Computed values

compound & symmetry & case & functional & result & measured \\
\hline
SiO2 & P42/mnm & on the lattice of GeO2 & GGA-PBEsol & electron band mass 0.29 m₀ & SiO2 (amorphous): electron mass 0.5 m_e (film, tunnelling effective mass, thermally grown thin oxide, Fowler-Nordheim tunnelling) \\
Au2GeSe3 & Cm, No. 8 & - & GGA-PBEsol & ρ 8.107 g/cc; mean NN distance 2.473 Å; a 6.950 Å; b 12.22 Å; unit-cell parameter c 6.843 Å; β angle of the conventional unit cell 97.41 deg & - \\